First-principles data

r²SCAN predicts that interfacial Cr in the Mo(110)/Ta-TaN(0001) coincidence interface (Ta-terminated TaN, WC structure type) (site of lowest segregation energy, one solute atom per 1.05 nm², near-coincidence match of 15:14 surface cells, in-plane rotation 0.4°, misfit accommodated by straining TaN 1.4% and -0.7%) (remark: an idealized interface, with no sites tried inside the TaN) has a closest Cr-Mo separation at the solute atom of 2.65 Å, a closest Cr-Ta separation at the solute atom of 2.76 Å, an atoms-in-molecules (AIM) charge of the Cr solute atom of 0.25 e, a Hirshfeld-partitioned magnetic moment of solute Cr of 1.88 Bohr magnetons and a Voronoi volume of the Cr solute of 16.0 Å^3.